Computed values

compound & space group & system & theory & remark & result \\
\hline
KSbF6 & Fm-3m & (001) surface, 13.6 Å film & PBEsol+D3(BJ) & - & surface energy 0.15 J/m2 \\
ordered Mg0.5Cd0.5S & #59 & - & HSE06 & - & calculated widest gap near the Fermi level 2.223 eV; calculated gap between filled and empty levels 2.223 eV \\
Ga2 N4 Sn1 Zn1 & #82 & point defect Zn_Sn (q = 0), 40-atom supercell, elemental reference states & SevenNet-l3i5 (machine-learned potential) & - & defect formation energy 2.14 eV \\
Ga2 Ge3 N8 Zn3 & #81 & point defect P_N (next to 1 Ga, 2 Ge and 1 Zn), sublattice concentration 1/16 & r²SCAN+rVV10 & doubtful: it includes the strain energy of another functional's geometry & substitution energy 2.14 eV \\
ordered Ca2NCl0.5I0.5 & #166 & - & r²SCAN+SOC & doubtful: it includes the strain energy of another functional's geometry & energy of formation -1.62 eV/atom \\
ordered KSbSe0.5Te1.5 & #1 & point defect Br_Te (site 2 of 3), sublattice concentration 1/12 & r²SCAN+D3(BJ)-ATM & - & calculated widest gap near the Fermi level 0.560 eV; calculated gap between filled and empty levels 0.000 eV \\
Ba3 Mn1 N3 & #176 & - & BLYP & doubtful: it includes the strain energy of another functional's geometry & energy of formation -0.99 eV/atom \\
ordered Zn0.5Cd0.5GeO3 & #146 & - & LDA & - & calculated band gap 1.23 eV \\
(311) fcc iridium surface & #225 & 6.9 Å thick film & LDA & doubtful: it includes the strain energy of another functional's geometry & surface energy 3.46 J/m2 \\
O6 Ra2 Sb1 Sc1 & #225 & point defect Mg_Sc, sublattice concentration 1/4 & r²SCAN+rVV10 & - & substitution energy 4.92 eV \\
Al2 Ti3 W3 & #155 & - & r²SCAN & - & density of states within about 0.2 eV of the Fermi level 1.020 states/eV per atom \\
Al1 Cu3 Ga2 Te6 & #157 & - & r²SCAN & - & bulk modulus 52 GPa \\
Ir3 Mg2 Zn6 & #12 & - & HLE17 & - & density of states within about 0.4 eV of the Fermi level 0.361 states/eV per atom \\
Ba3 O4 Pt1 & #139 & - & HSEsol & - & calculated widest gap near the Fermi level 3.022 eV; calculated gap between filled and empty levels 3.022 eV \\
tetragonal barium molybdate & - & point defect Lu_Mo, sublattice concentration 1/4 & PBEsol & - & net spin moment of the cell 3 μB; largest spin moment on one atom 0.527 μB \\
Al1 Zn7 & #12 & - & PBEsol & - & density of states within about 0.4 eV of the Fermi level 0.326 states/eV per atom \\
Hf1 In2 O7 Si1 & #8 & - & mBEEF & doubtful: it includes the strain energy of another functional's geometry & energy of formation -2.66 eV/atom \\
ZrNb2MoS8 & P3m1 & neutral S vacancy (site 6 of 8), 36-atom cell & r²SCAN & doubtful: the cells may differ in a second way, such as a distortion that only some of them made, so their differences needn't come from the stated change & density of states within about 0.4 eV of the Fermi level 0.365 states/eV per atom; spin polarisation near the Fermi level -17.88 % \\
CrAl2 & Cmcm & - & r²SCAN & - & density of states within about 0.4 eV of the Fermi level 0.318 states/eV per atom; largest spin moment on one atom 2.401 μB \\
Mg3Cd3S4Te2 & P3m1 & Bi substituting for Te (next to 1 Cd and 3 Mg), 1 in 8 & HSE06 & doubtful: the run may have ended in a false, metastable or unconverged electronic or spin state & calculated widest gap near the Fermi level 0.447 eV; calculated gap between filled and empty levels 0.000 eV; net spin moment of the cell 0.000 μB; largest spin moment on one atom 0.000 μB \\
(110) Ag5 Pt3 surface & #123 & 9.9 Å thick film & BLYP & - & work function 4.29 eV \\
Ag4 Cu4 Pt1 & #139 & - & EAM (force field) & - & elastic constant C44 63.45 GPa; highest zone-centre vibration of the computed cell 193.4 cm⁻¹; Poisson's ratio (Hill average) 0.360; longitudinal speed of sound in a polycrystal 3.988 km/s; transverse speed of sound in a polycrystal 1.867 km/s; elastic Debye temperature 255.6 K \\
Ti4Co5Cu & P4/mmm & (101) surface, 8.7 Å film & r²SCAN & doubtful & surface energy 2.15 J/m2 \\
Cu1 Ta3 & #223 & point defect Zr_Ta, sublattice concentration 1/24 & SevenNet-l3i5 (machine-learned potential) & - & substitution energy 0.22 eV \\